Task: estimate the DFT-HSE06 result for the (110) face of GaPtV [#107] (thickness t = 9.8 Å).
Answer: electron work function 4.39 eV

Q: What does r2SCAN+D3(BJ)-ATM give for a neutral magnesium vacancy defect in Pt6Mg2B [#225] (36 atoms/cell)?
A: The density of states within about 0.4 eV of the Fermi energy is 0.544 states/eV per atom.

Task: estimate the DFT-PBEsol result for the (100) surface of SrMoNiP2 [I-4m2] (3.9 Å film).
Answer: electron work function 4.15 eV

Q: What does optB88-vdW give for an indium dopant on a bismuth site (9-fold site) in Bi4Ba10O3 [#139] (1 in every 8 substituted) (remark: doubtful: it includes the strain energy of another functional's geometry)?
A: The energy of substitution is 1.31 eV.

Task: estimate the DFT-r2SCAN result for ordered Zr0.75Ti0.25CoGe [#6].
Answer: calculated bandgap energy 0.00 eV

Q: What does optB88-vdW give for In2Se [#194]?
A: The density of states within about 0.4 eV of the Fermi energy is 0.278 states/eV per atom.

Task: estimate the DFT-r2SCAN result for the (110) face of quaternary Heusler CoFeCrGe [#216] (thickness t = 4.0 Å) (remark: doubtful: it includes the strain energy of another functional's geometry).
Answer: specific surface energy 2.26 J/m²

Task: estimate the DFT-r2SCAN result for the (100) face of CoSi [#62] (thickness t = 10.6 Å).
Answer: specific surface energy 2.77 J/m²